Computed values

According to DFT-HSE06, Ra3MgTa2O9 [P-3m1] has a computed band gap of 5.0 eV. At the r²SCAN+U level, PbCo(SeO3)2 [Pna21] shows a net spin moment of 0.0 Bohr magnetons per atom.